Computed values

formula & symmetry & case & method & remark & result \\
\hline
tetragonal CdHg$_{2}$Zn$_{2}$S$_{5}$ & I$\bar{4}$m2, No. 119 & - & LAK & doubtful: it includes the strain energy of another functional's geometry & formation enthalpy -0.63 eV atom⁻¹ \\
rhombohedral La$_{2}$NiSi & R3m, No. 160 & on the lattice of La2NiGa & r²SCAN+SOC & - & mean density of states in a window of roughly ±0.2 eV centred on E$_{F}$ 0.689 states/eV per atom; ⟨v$_{F}$⟩ 2.585 10⁵ m/s \\
trigonal ZrVBr$_{6}$ & P$\bar{3}$1m, No. 162 & at 4.5 GPa & r²SCAN+D3(BJ) & - & net spin moment 0.00 μB/atom \\
orthorhombic GaBiO$_{4}$ & Cmmm, No. 65 & +6.75% shear strain between [100] and [001] & MACE-MPA-0 (machine-learned potential) & without LO-TO splitting & ω$_{max}$(Γ) 607 1/cm \\